{"formula": "gas-phase dissociative electron attachment e⁻ + Ru(allyl)I(CO)2 → RuI(CO)2⁻ + allyl", "xc": "ωB97M-V//ωB97X-D3(BJ)", "remark": "not checked against measurements", "thermochemical threshold at 0 K [eV]": -0.14}
{"formula": "a free-standing (110) film of 4 cation layers cut from rutile (P42/mnm) TiO2", "case": "2×1 cell, with 1 H2O taken up on each face per 38 Å² cell", "xc": "LDA on r2SCAN+rVV10 geometries", "remark": "not checked against measurements; these methods wrongly put other TiO2 phases below rutile", "energy relative to bulk rutile (P42/mnm) and isolated H2O at 0 K [meV per cation]": 80.7}
{"formula": "the gas-phase reaction [In(OtBu)3]2 → 2 In(OtBu)3", "xc": "a collision-limit estimate on ωB97M-V//PBE0-D3(BJ)", "remark": "not checked against measurements", "upper limit of log10 k∞ (k∞ in s⁻¹) at 200 °C": -6.4, "upper limit of log10 k∞ (k∞ in s⁻¹) at 300 °C": -1.6, "upper limit of log10 k∞ (k∞ in s⁻¹) at 400 °C": 1.7}
{"formula": "surface reaction Ir(cyclo[CCHCHCHCH])(CO)2(ads) → Ir(CO)2(ads) + cyclo[CCHCHCHCH](ads) on IrAl(110) with Al/Ir termination", "xc": "rev-vdW-DF2", "remark": "this method missed its lab check", "reaction barrier measured from the adsorbed reactant [eV]": 1.02}